DFT results

formula; space group; system; functional; remark; result
amorphous mixed oxide of indium, gallium and zinc in the atomic proportions 3:1:2; -; O atom (bonded to 2 In and 1 Zn at 1.91 to 2.06 Å), pristine structure from quench run 6; r2SCAN with semicore states; "such values missed their lab check; a learned potential made the glass"; ¹⁷O quadrupole coupling constant (C_Q) 5.18 MHz
SiOCH model surface of methylated a-SiO₂ (2.8 Si-CH₃/nm², 1.4 OH/nm²); -; PCl3 adsorbed, in-plane cell area 1.45 nm², pressure of the gas 10 Pa; transition-state theory on r2SCAN+rVV10; "not checked against measurements; one patch of a glass that a learned potential made; the slab may have a lower form"; log10 of the equilibrium site occupancy (fraction of sites) by the intact molecule at 250 °C, neglecting reactions -8.0
zinc-blende SiGe; F-43m; Y on Si's site, an ordered alloy, charge -1, atom: Ge with 3 Si at 2.38 to 2.39 Å and 1 Y at 2.79 Å, 2.8 Å from the defect; HSE06 ΔSCF on r2SCAN geometries; "such values missed their lab check; one k-point can split like atoms by about 0.3 eV"; Ge 2p core-level shift relative to the perfect crystal -0.88 eV
reaction of adsorbed Al(CH₃)₂ with adsorbed MoO₂Br₂ to form adsorbed Al(CH₃)₂Br and MoO₂Br on Mo(110); -; -; RPBE//rev-vdW-DF2; "only an estimate, as no saddle converged; a reactant or product has no intact minimum"; activation energy E_a (reference: reactants adsorbed separately) 0.44 eV
product-side complex on the gas-phase ligand-exchange pathway from BCl₃ + Al(CH₃)₃ to BCl₂CH₃ + Al(CH₃)₂Cl; -; spin singlet; PW6B95-D3(BJ)//ωB97X-D3(BJ); not checked against measurements; enthalpy minus the summed enthalpies of the isolated reactants, all at 298 K -155.0 kJ mol⁻¹
elementary step CH₃C(CH₂)N* + * → CH₃CCH₂* + N* on θ-CuAl₂(001) with Al termination; -; -; optB88-vdW//rev-vdW-DF2; not checked against measurements; Δ_rE for separately adsorbed species -0.60 eV
MoSi2; I4/mmm; Pt migration by the vacancy mechanism, on Si's site, paired with a vacancy of Si; DFT (r2SCAN); "not checked against measurements; may not be converged with the cell's size"; binding energy of the solute–vacancy pair (positive values mean binding) 0.42 eV
4H-SiC; P63mc; Hf on C's site, 4H polytype, hexagonal (h) C site, neutral, Hf relaxed off the site, like an interstitial beside a vacancy, 1e20 defects/cm³, averaged over directions; PBEsol (partly with r2SCAN force constants) + T-matrix and Boltzmann transport; "the same calculation in r2SCAN missed its lab check; from a small supercell, whose images affect the defect strongly; rough, as it relaxed to another structure than r2SCAN's; that move may be an artifact of one k-point; rough, as its distortion may be an artifact of one k-point"; "κ_L reduction at 300 K 82 %; additional thermal resistivity at 300 K 11 m K/kW"
baddeleyite-type HfO₂; -; Hf-site Ag, M_tot = 0 μ_B at q = -1, M_tot = 1 μ_B at q = -2; HISS; such values missed their lab check; "vertical optical emission energy, conduction band to defect, charge -1 before capture 2.71 eV; vertical absorption energy for exciting an electron from the defect at charge -2 to the conduction band 5.45 eV"
the aqueous cleavage of the Si-Si bond of Si(SiH3)(NH2)(OH)-SiH3 (a cluster model of silicon with nitrogen) by water; -; 3 further explicit waters, in pure water, associative path; B3LYP-D4/C-PCM; this method missed its lab check; Gibbs free energy increase at 25 °C between the two points that define the ωB97M-V barrier 67.3 kJ mol⁻¹
BN* → B* + N* on Ir(111); -; -; optB88-vdW//rev-vdW-DF2; not checked against measurements; Δ_rE for separately adsorbed species -0.37 eV
TaCl₅/hydroxylated anatase TiO₂(001), terminal OH density 4.7 nm⁻²; -; non-dissociative adsorption, θ = 0.78 nm⁻²; ωB97M-V//r2SCAN+rVV10; "not checked against measurements; the real surface's reconstruction is left out"; adsorption energy (negative if bound) -1.65 eV
W(001)/orthorhombic Hf₀.₅Zr₀.₅O₂/W(001) stack with 6.0 extra O atoms per nm²; -; "O atom (bonded to 2 Hf at 2.13 to 2.18 Å and 2 Zr at 2.25 to 2.30 Å; 4.1 Å into the orthorhombic Hf0.5Zr0.5O2 from the electrode's outer plane that the polarization points towards) in a stack"; LAK ΔSCF on r2SCAN geometries; "atoms' shifts narrowly missed their lab check; one small model of the interface; the stack has a lower, rebuilt form; the shift's zero is unsure by a few tenths of an eV"; ΔE_B(O 1s) relative to the average at 3–5.5 Å from the metal in orthorhombic Hf₀.₅Zr₀.₅O₂ -0.03 eV
fluorinated Y₂O₃(111) surface of the bixbyite phase at a F coverage of 3.1 nm⁻²; -; top Y atom (originally bonded to 3 O and 3 F) carrying 2 acac (the surface has 2 F fewer), 1.94 nm² surface cell; r2SCAN+rVV10; a state may be metastable; "atoms-in-molecules (AIM) Bader charge of Y 2.22 e; total ligand charge by Bader partitioning -1.67 e; outward relaxation of the Y atom 0.07 angstrom; d_min(Y–surface) 2.16 angstrom; number of bonds still linking the Y atom to the surface 3"
gaseous W(CO)4(NH3)⁻; -; doublet, anion of: amminetetracarbonyltungsten; ωB97X-D3(BJ); -; "min. W-C distance (centre to ligand) 1.933 angstrom; maximum centre-to-ligand W–C distance 2.028 angstrom; r(W-N) 2.354 angstrom; narrowest C–W–C angle 88 deg; θ_max(C–W–C) 165 deg; C-W-N bond angle (min.) 88 deg"
Ru (0001), bare; -; "reaction BuSH → C4H9S* + H* (by C-H scission; BuSH = butanethiol), 1.01 nm² supercell"; optB88-vdW//r2SCAN+rVV10; r2SCAN+rVV10 missed its lab check on barriers; "energy barrier with respect to the adsorbed state 0.61 eV; saddle-point energy relative to the isolated reactants -1.10 eV"